DFT results

| Compound | Symmetry | Case | Method | Remark | Result |
|---|---|---|---|---|---|
| IrTe5(010) slab | C2/m, monoclinic | t_film = 10.2 Å | hybrid DFT (HSE06) | - | DOS within ~0.2 eV of EF 0.417 states/eV per atom |
| La2Sc | R32, rhombohedral | - | DFT-LDA | - | DOS within ~0.2 eV of EF 1.562 states/eV per atom |
| TiTaCo2 | P4/mmm, tetragonal | - | HSEsol | - | DOS within ~0.2 eV of EF 0.208 states/eV per atom; mean magnitude of the group velocity on the Fermi surface 6.103 10⁵ m/s |
| MnRh6Al5(010) slab | Cmmm, orthorhombic | t_film = 12.6 Å | HSE12s | - | DOS within ~0.2 eV of EF 0.221 states/eV per atom; spin polarization ratio near the Fermi energy 5.35 %; largest single-site spin moment (m_max) 4.338 μB |
| Hf2ZrNbN3(11-20) slab | R3m, rhombohedral | t_film = 6.3 Å | BEEF-vdW | - | DOS within ~0.2 eV of EF 0.589 states/eV per atom |
| Ti3Ir2NiIn2Al | Amm2, orthorhombic | - | HSE12 | - | DOS within ~0.2 eV of EF 0.088 states/eV per atom |
| In2AlTe4 | I-42m, tetragonal | - | DFT-LDA | - | DOS within ~0.2 eV of EF 0.321 states/eV per atom |
| Au2Al | - | (110) film, about 10 Å thick, with Cu for the outermost Au | DFT (r2SCAN) | - | DOS within ~0.2 eV of EF 0.254 states/eV per atom |
| Ga3Al2P3Sb2 | R3m, rhombohedral | - | DFT-LDA | - | DOS within ~0.2 eV of EF 0.032 states/eV per atom |
| Sr2FeO3 | Immm | (001) surface, 12.4 Å film | r2SCAN+rVV10 | - | DOS within ~0.2 eV of EF 0.199 states/eV per atom; spin polarization ratio near the Fermi energy 16.25 %; largest single-site spin moment (m_max) 3.353 μB |
| V5WRu4 | P4/mmm | (101) surface, 11.7 Å film | DFT-LDA | - | DOS within ~0.2 eV of EF 1.092 states/eV per atom |
| PtCu3(0001) slab | P63/mmc, hexagonal | t_film = 10.6 Å | BLYP | doubtful | DOS within ~0.2 eV of EF 0.398 states/eV per atom |
| ScIrGa(001) slab | Pnma, orthorhombic | t_film = 3.7 Å | hybrid DFT (HSE06) | - | DOS within ~0.2 eV of EF 0.319 states/eV per atom |
| Zr4NbN4(100) slab | I4/m, tetragonal | t_film = 3.5 Å | DFT (PBEsol) | - | DOS within ~0.2 eV of EF 0.851 states/eV per atom |
| ScZrInGa(110) slab | P4mm, tetragonal | t_film = 8.7 Å | hybrid DFT (HSE06) | - | DOS within ~0.2 eV of EF 0.539 states/eV per atom |
| YSc2Pd3 | P4/mmm | (110) surface, 7.1 Å film | DFT (PBEsol) | - | DOS within ~0.2 eV of EF 0.697 states/eV per atom |
| TaPd | P4/nmm, tetragonal | - | rVV10 | - | DOS within ~0.2 eV of EF 0.571 states/eV per atom; mean magnitude of the group velocity on the Fermi surface 4.678 10⁵ m/s |
| MgSc2B6 | - | (10-10)-cut slab, ~14 Å slab cut parallel to the {11-20} planes of the hexagonal parent structure | hybrid DFT (HSE06) | - | DOS within ~0.2 eV of EF 0.164 states/eV per atom |
| CoPt4Cu5(100) slab | P-1, triclinic | t_film = 8.5 Å | vdW-DF-C09 | - | DOS within ~0.2 eV of EF 0.955 states/eV per atom; spin polarization ratio near the Fermi energy -48.01 %; largest single-site spin moment (m_max) 1.926 μB |
| Zr5AlPb2(101) slab | I4/mcm, tetragonal | t_film = 9.9 Å | DFT (PBEsol) | - | DOS within ~0.2 eV of EF 1.106 states/eV per atom |
| TiAl2(10-10) slab | P63/mmc, hexagonal | t_film = 8.8 Å | r2SCAN+rVV10 | - | DOS within ~0.2 eV of EF 0.621 states/eV per atom |
| LaRuGe | P4/nmm, tetragonal | - | r2SCAN+SOC | - | DOS within ~0.2 eV of EF 0.757 states/eV per atom |
| Sc5NiAg4(110) slab | P4/mmm, tetragonal | t_film = 6.9 Å | DFT (r2SCAN) | - | DOS within ~0.2 eV of EF 0.934 states/eV per atom |
| Ir2Ni5Ga(110) slab | Fmmm, orthorhombic | t_film = 10.4 Å | HSE12s | - | DOS within ~0.2 eV of EF 0.660 states/eV per atom |